Task: estimate the GGA-PBEsol result for ordered Ge0.5Sn0.25Si0.25O2 in No. 1 (remark: doubtful: the cell and its end members may not have kept one structure).
Answer: mixing energy relative to GeSiO4 and GeSnO4 in the C2 structure -1.342 meV per atom